Q: What does DD-PBE0 on HSE06 geometries give for Ga-site Au (AuGa) in zincblende GaAs (F4̄3m) (charge 0, spin 1, about C3v symmetry, nucleus: As with 3 Ga at 2.43 to 2.46 Å and 1 Au at 2.53 Å, 2.53 Å from the atom with the most spin, mean of 3 alike) (remark: the ground state is unsure; sensitive to the k-mesh; rough, as it's sensitive to the k-mesh)?
A: The quadrupole coupling eQVzz/h of ⁷⁵As is 36.4 MHz.